Simulation summary

Task: estimate the r2SCAN result for a ScNbFe3Ni(02-21) slab (R3m).
Answer: specific surface energy 2.3 J/m2

Task: estimate the r2SCAN result for a ScVO3(01-12) slab (R-3).
Answer: specific surface energy 1.3 J/m2

Q: What does r2SCAN give for the (010) surface of MgNb2O6 (Pbcn)?
A: The specific surface energy is 1.1 J/m2.

Q: What does r2SCAN give for a SrLaAlGeO6(102) slab (P4_2/mmc)?
A: The specific surface energy is 1.4 J/m2.

Q: What does r2SCAN give for a Ca5Ga19Si(120) slab (I4)?
A: The specific surface energy is 0.7 J/m2.

Q: What does r2SCAN give for a B2AsP(11-21) slab (P3m1) (remark: may be polar)?
A: The specific surface energy is 1.6 J/m2.

Q: What does r²SCAN+rVV10 give for an Ag2Te2Se(11-2) slab (R-3m)?
A: The specific surface energy is 0.4 J/m2.

Q: What does r2SCAN give for a Rb2Hf6N9(0001) slab (R-3)?
A: The specific surface energy is 0.4 J/m2.

Task: estimate the r2SCAN result for the (1-21) surface of Hf2ZrTa2FeOs6Ir3Al5 (P1) (no spin) (remark: may be polar).
Answer: specific surface energy 2.8 J/m2

Task: estimate the r2SCAN result for a ThHfO4(101) slab (I4_1/a).
Answer: specific surface energy 1.3 J/m2

Task: estimate the r²SCAN+rVV10 result for a Cs2PtGe3(10-10) slab (P-62m).
Answer: specific surface energy 0.3 J/m2

Q: What does r2SCAN give for the (001) surface of Zr36Ni11BiN12 (Pmm2)?
A: The specific surface energy is 2.1 J/m2.

Q: What does r²SCAN+rVV10 give for a (10-2) slab of TaSe3 (tantalum triselenide) (P2_1/m)?
A: The specific surface energy is 0.3 J/m2.

Q: What does r2SCAN give for a ZnBeAlPN4(130) slab (P2_1/c)?
A: The specific surface energy is 1.8 J/m2.

Task: estimate the r2SCAN result for a Ta2FeOsAl2(22-1) slab (C2/m).
Answer: specific surface energy 2.5 J/m2

Task: estimate the r2SCAN result for the (130) surface of YAu3 (Cmcm).
Answer: specific surface energy 1.0 J/m2